Calculated properties

According to r²SCAN with spin–orbit coupling, MgZnO2 in R-3m has a spin splitting of the valence band of 0.00 meV, a valence-band linear Rashba/Dresselhaus spin-splitting coefficient of 0.00 eV Å, a conduction-band spin splitting of 0.00 meV and a spin-splitting strength α in the conduction band of 0.00 eV Å.
According to r²SCAN+U, Ni₃TiP₄O₁₆ in Pm, no. 6 has a net magnetic moment μ of 0.17 μB/atom.